Computed values

With the study of adsorption in the RPA (on RPBE's orbitals and structures), we obtain for the (101̄1) surface of Cd₂Ag₃Ba (P6/mmm, #191) a RPA site-preference energy of CO (top minus best other site) of -0.12 eV.
With r2SCAN, we obtain for interstitial Be in Ti7SiN8 (Fm-3m) an effective volume of one added beryllium atom of 13.7 Å3 and a Be-induced change in net cell magnetic moment (one atom added) of 0.00 μ_B.